Simulation summary

- L12 Fe<sub>3</sub>Pt, platinum-site nickel, 1 of 8 replaced: DFT-HSE06 (remark: doubtful: the cells may be in different spin or electronic states, so their differences needn't come from the stated change) mean density of states in a window of roughly ±0.4 eV centred on E<sub>F</sub> 0.344 states/eV per atom, spin polarisation of the electronic states near the Fermi level -50.10 %, net spin magnetic moment per cell 78.11 μB, highest spin magnetic moment among all atomic sites 3.289 μB
- Zr5Ta3C4 (Cm): DFT-PBEsol mean density of states in a window of roughly ±0.4 eV centred on E<sub>F</sub> 0.557 states/eV per atom, modulus of rigidity (Hill average) 64.33 GPa, VRH Young's modulus 171.0 GPa, maximum phonon frequency at Γ (simulation cell) 668.2 cm-1, VRH Poisson's ratio 0.329, longitudinal wave velocity of the polycrystalline aggregate 5.196 km/s
- Hf<sub>2</sub>Ti<sub>2</sub>VN<sub>5</sub> (R-3m, no. 166), nitrogen-site phosphorus (next to 6 Hf), 6.67% P doping: DFT-r2SCAN mean density of states in a window of roughly ±0.4 eV centred on E<sub>F</sub> 0.467 states/eV per atom, spin polarisation of the electronic states near the Fermi level 0.57 %
- SrCa<sub>2</sub>Pd<sub>2</sub> (P4/mbm, no. 127): HLE17 mean density of states in a window of roughly ±0.4 eV centred on E<sub>F</sub> 0.460 states/eV per atom
- MoTi2Al3 (Pm): LAK mean density of states in a window of roughly ±0.4 eV centred on E<sub>F</sub> 0.658 states/eV per atom
- Ni<sub>3</sub>AuSb<sub>8</sub> (R-3, no. 148): r²SCAN+rVV10 mean density of states in a window of roughly ±0.4 eV centred on E<sub>F</sub> 0.336 states/eV per atom
- Mo<sub>4</sub>C<sub>3</sub>Si (Pmm2, no. 25), silicon-site indium, 1 of 4 replaced: DFT-PBEsol mean density of states in a window of roughly ±0.4 eV centred on E<sub>F</sub> 0.410 states/eV per atom
- CoPtGe<sub>2</sub> (P2<sub>1</sub>/m, no. 11), cobalt-site ruthenium, 1 of 8 replaced: vdW-DF2 mean density of states in a window of roughly ±0.4 eV centred on E<sub>F</sub> 0.353 states/eV per atom
- Cd4SnS4Se (Cm), neutral Cd vacancy (site 4 of 4), 30-atom cell: DFT-r2SCAN mean density of states in a window of roughly ±0.4 eV centred on E<sub>F</sub> 0.150 states/eV per atom
- TiMoC (R3m, no. 160): AM05 mean density of states in a window of roughly ±0.4 eV centred on E<sub>F</sub> 0.751 states/eV per atom
- Ir<sub>3</sub>Co<sub>5</sub> (I4/mmm, no. 139): r²SCAN+rVV10 mean density of states in a window of roughly ±0.4 eV centred on E<sub>F</sub> 1.018 states/eV per atom, spin polarisation of the electronic states near the Fermi level -39.47 %, highest spin magnetic moment among all atomic sites 2.086 μB
- Ca<sub>3</sub>Zn (Cmcm, no. 63), neutral boron interstitial defect, 24 atoms per supercell: AM05 mean density of states in a window of roughly ±0.4 eV centred on E<sub>F</sub> 1.013 states/eV per atom